DFT results

[PBEsol ΔSCF on HSE06 geometries] pseudomorphic Al0.25Ga0.75N on GaN(0001), Al atom (bonded to 3 N at 1.88 to 1.90 Å; 1.9 Å from the defect's centre; 3.6 Å into the Al0.25Ga0.75N from the interface at the N face (000-1) of GaN) at an N vacancy (charge 0; spin moment 1 μB; 4.1 Å into the Al0.25Ga0.75N from the interface at the N face (000-1) of GaN) in a stack (remark: atoms' shifts narrowly missed their lab check; one small model of the interface; the alloy is an ordered stand-in; includes a move of the unpaired electrons, which photoemission may not show; the frozen core made Al's shifts 12% off in test molecules): final-state (screening) part of the Al 2p shift (relative to the mean line inside the Al0.25Ga0.75N without the defect) = -0.60 eV